Computed values

N12 gives Cd2Zr2Zn (I4/mmm) an energy of formation of -0.17 eV per atom. DFT (LDA) predicts that RhCuAl2 (P4/mmm) has a density of states within about 0.2 eV of the Fermi level of 0.283 states/eV per atom, a mean Fermi velocity of 7.452 10⁵ m/s, a shear modulus (Hill average) of 74.17 GPa, a Young's modulus (Hill average) of 195.1 GPa, a Poisson's ratio (Hill average) of 0.315 and a longitudinal speed of sound in a polycrystal of 6.194 km/s. DFT-HSE06 gives Nb3IrRu2 (P4/mmm) an energy of formation of -0.42 eV per atom. DFT (LDA) predicts that ScZrGa4 (F-43m) has a volume of 16.4 Å³ per atom. DFT-PBEsol predicts that Sc2In2AlN5 (R-3m) has a long-wavelength refractive index (mean over directions) of 2.988. r²SCAN+rVV10 predicts that HfCoGe2Si2 (R3m) has a density of states within about 0.2 eV of the Fermi level of 0.248 states/eV per atom. DFT-r2SCAN gives LaY2Ga (P4/mmm) a volume of 29.2 Å³ per atom. optB88-vdW gives SrPb2O2I2 (C2/m) (remark: without LO-TO splitting) a top optical phonon of 387 cm⁻¹.